Simulation summary

crystal  space group  method  remark  result
rammelsbergite (NiAs2)  Pnnm  r²SCAN  without LO-TO splitting  highest phonon wavenumber at q = 0 (without LO–TO splitting) 293 cm^-1
K4Ru(NO2)6  R-3  r²SCAN  -  low-frequency dielectric constant 5.5